First-principles data

According to a search for surface states (r²SCAN), BaBr$_{2}$O$_{6}$ in C2/c (remark: may differ on a face or cut of like energy) has a theoretical semilocal surface band gap of 4.93 eV.